{"compound": "Zr3CAs", "space_group": "Cmcm, #63", "system": "(110) face, 10.0 Å film", "method": "HSE06", "vacuum work function [eV]": 3.39}
{"compound": "TaZr3C2N2", "space_group": "R-3m, #166", "system": "(11-20) face, 4.8 Å film", "method": "r²SCAN+SOC", "vacuum work function [eV]": 3.26}
{"compound": "Zn4Ag3Pt", "system": "(110) film, about 8 Å thick, with In for the outermost Ag", "method": "HSE06", "vacuum work function [eV]": 4.29}
{"compound": "NiMg2Si", "space_group": "P63/mmc, #194", "system": "(10-10) face, 3.5 Å film", "method": "r2SCAN", "vacuum work function [eV]": 2.67}
{"compound": "Rh4Ni", "space_group": "I4/m", "system": "(100) surface, 8.8 Å film", "method": "PBEsol", "vacuum work function [eV]": 4.79}
{"compound": "Rh2Ta", "space_group": "Cmmm, #65", "system": "(010) face, 11.9 Å film", "method": "optB88-vdW", "vacuum work function [eV]": 4.58}
{"compound": "Ag2RhZr", "space_group": "I4/mmm, #139", "system": "(100) face, 3.8 Å film", "method": "SG4", "vacuum work function [eV]": 3.95}
{"compound": "Ag3ZnIn8", "space_group": "Pm-3m", "system": "(111) surface, 7.5 Å film", "method": "r2SCAN", "vacuum work function [eV]": 4.04}
{"compound": "AlCo3", "space_group": "Fm-3m, #225", "system": "(110) face, 4.0 Å film", "method": "r2SCAN", "vacuum work function [eV]": 4.76}
{"compound": "InAgAuY", "system": "(110) film, about 10 Å thick, with Cu for the outermost Ag", "method": "HSE06", "vacuum work function [eV]": 3.69}
{"compound": "rocksalt NpN", "system": "(001) face, 4.8 Å film", "method": "HSE06", "vacuum work function [eV]": 2.47}
{"compound": "Pd2YSb", "space_group": "P63/mmc, #194", "system": "(11-20) face, 11.3 Å film", "method": "optB88-vdW", "vacuum work function [eV]": 4.00}